{"formula": "w-AlN:Dy with Dy at 16.7% of cation sites", "case": "zero pressure, one Al40Dy8N48 SQS, single-domain state", "xc": "r²SCAN+rVV10", "remark": "this method missed its lab check", "piezoelectric charge constant d33 [pm/V]": 8.8, "piezoelectric charge constant d31 [pm/V]": -3.8, "piezoelectric charge constant d15 [pm/V]": -4.0, "clamped-film piezoelectric coefficient d33,f along c [pm/V]": 5.72}